Computed values

When a free-standing (101) film of 8 cation layers cut from polar orthorhombic (Pca21) ZrO2 (polar axis c, with 1 × (O replaced by NH) on each face per 37 Å² cell) is calculated with LDA on r2SCAN+rVV10 geometries (remark: not checked against measurements; includes the effect of the field from its faces' net charge; it may have no barrier to the lower form; only metastable), the surface excess energy per unit area, averaged over the top and bottom surfaces and referenced to the crystal and free NH3 and H2O at 0 K is 2.421 J m-2, the formation energy relative to bulk monoclinic P21/c and gas-phase NH3 and H2O at 0 K is 740.5 meV per cation and the total-energy change per substitution of NH for O on the bare film, with uptake of NH3 and release of H2O (negative when energetically favoured) is 0.921 eV. We ran PBEsol on r2SCAN+rVV10 geometries on a Pca2_1 HfO2 (011) slab in vacuum (8 cation layers) (polar axis: c, cell: 1x2 (74 Å²), adsorbates: OH⁻ (positive face) and H⁺ (negative face), pairs per cell: 3) (remark: not checked against measurements; includes the effect of the field from its faces' net charge; it may have no barrier to the lower form; only metastable) and found that its surface excess energy per unit area relative to the parent crystal and gaseous H2O at 0 K, averaged over both sides is 1.057 J m-2 and its energy above the monoclinic bulk (space group P21/c), with H2O referenced to the free molecule at 0 K is 366.2 meV per cation. When a Pca2_1 Hf0.5Zr0.5O2 (101) slab in vacuum (8 cation layers) (polar c axis, alternating Hf and Zr planes, 1×2 supercell, 3 OH⁻ adsorbed on the positive surface and 3 H⁺ on the negative surface per 74 Å² cell) is calculated with r2SCAN on r2SCAN+rVV10 geometries (remark: not checked against measurements; includes the effect of the field from its faces' net charge), the surface excess energy per unit area relative to the parent crystal and gaseous H2O at 0 K, averaged over both sides is 1.154 J m-2, the energy above the monoclinic bulk (space group P21/c), with H2O referenced to the free molecule at 0 K is 386.0 meV per cation and the ΔE_rxn per pair of charges added to the faces (clean-slab reference, H2O consumed, exothermic if negative) is -2.441 eV. We ran one-shot HSE06 on r2SCAN+rVV10 orbitals and geometries on a free-standing (10-10) film of 2 cation layers cut from wurtzite (P63mc) ZnO (bare) (remark: not checked against measurements; the film left that phase as it relaxed, and what it became depends on the search) and found that its slab energy in excess of the bulk crystal divided by the total area of both surfaces is 0.912 J m-2 and its energy above the bulk wurtzite phase (P63mc) is 478.1 meV per cation. We ran LDA on r2SCAN+rVV10 geometries on a free-standing (0001) film of 6 cation layers cut from wurtzite (P63mc) AlN (bare) (remark: not checked against measurements; unsure, as the film's gap is nearly or fully closed in r2SCAN+rVV10; includes the effect of the field from its faces' net charge; it may have no barrier to the lower form; only metastable) and found that its slab energy in excess of the bulk crystal divided by the total area of both surfaces is 3.711 J m-2 and its energy above the bulk wurtzite phase (P63mc) is 643.2 meV per cation.